Calculated properties

With PBEsol on HSE06 geometries, we obtain for a N-on-B antisite defect (N_B) in hexagonal boron nitride (charge +1, S = 1/2, close to D3h site symmetry, experimental lattice parameters) a net spin on all the B atoms of 0.13 electrons and a net spin on all the N atoms of 0.87 electrons.